DFT results

gas-phase reaction AlMe2(NiPr2) → AlMe2(NHiPr) + propene / transition-state theory on ωB97M-V//PBE0-D3(BJ) (remark: not checked against measurements) / log10 of the high-pressure rate constant in s⁻¹ (200 °C) -17.6 / log10 of the high-pressure rate constant in s⁻¹ (300 °C) -12.2 / log10 of the high-pressure rate constant in s⁻¹ (400 °C) -8.4
gas-phase reaction SiH3(SMe) → SiH2 + MeSH / transition-state theory on r2SCAN-D4//PBE0-D3(BJ) (remark: not checked against measurements; the saddle lies below the separated products) / log10 of the high-pressure rate constant in s⁻¹ (200 °C) -15.2 / log10 of the high-pressure rate constant in s⁻¹ (300 °C) -9.4 / log10 of the high-pressure rate constant in s⁻¹ (400 °C) -5.4
gas-phase reaction Sn(NEtMe)4 → SnH(NEtMe)3 + MeN=CHMe / transition-state theory on ωB97M(2)//PBE0-D3(BJ) (remark: not checked against measurements) / log10 of the high-pressure rate constant in s⁻¹ (200 °C) -11.4 / log10 of the high-pressure rate constant in s⁻¹ (300 °C) -7.1 / log10 of the high-pressure rate constant in s⁻¹ (400 °C) -4.1
gas-phase reaction BiH2(NCO) → BiH + HNCO / transition-state theory on PBE0-D3(BJ) (remark: not checked against measurements; the products need a change of spin) / log10 of the high-pressure rate constant in s⁻¹ (200 °C) -3.0 / log10 of the high-pressure rate constant in s⁻¹ (300 °C) -0.1 / log10 of the high-pressure rate constant in s⁻¹ (400 °C) 1.9
the gas-phase reaction GaH2(SMe) → GaH + MeSH / transition-state theory on PBE0-D3(BJ) (remark: not checked against measurements) / log10 of the high-pressure rate constant in s⁻¹ (200 °C) -10.1 / log10 of the high-pressure rate constant in s⁻¹ (300 °C) -6.0 / log10 of the high-pressure rate constant in s⁻¹ (400 °C) -3.1
gas-phase reaction GaCl2(NEtMe) → GaHCl2 + MeN=CHMe / transition-state theory on r2SCAN-D4//PBE0-D3(BJ) (remark: not checked against measurements) / log10 of the high-pressure rate constant in s⁻¹ (200 °C) -4.0 / log10 of the high-pressure rate constant in s⁻¹ (300 °C) -1.0 / log10 of the high-pressure rate constant in s⁻¹ (400 °C) 1.1
gas-phase reaction SeH(NEtMe) → SeH(NHMe) + C2H4 / transition-state theory on ωB97M(2)//PBE0-D3(BJ) (remark: not checked against measurements) / log10 of the high-pressure rate constant in s⁻¹ (200 °C) -17.6 / log10 of the high-pressure rate constant in s⁻¹ (300 °C) -12.1 / log10 of the high-pressure rate constant in s⁻¹ (400 °C) -8.3
the gas-phase reaction ZnMe(NHtBu) → ZnMe(NH2) + Me2C=CH2 / transition-state theory on CCSD(T)//PBE0-D3(BJ) (remark: not checked against measurements) / log10 of the high-pressure rate constant in s⁻¹ (200 °C) -16.9 / log10 of the high-pressure rate constant in s⁻¹ (300 °C) -11.6 / log10 of the high-pressure rate constant in s⁻¹ (400 °C) -7.9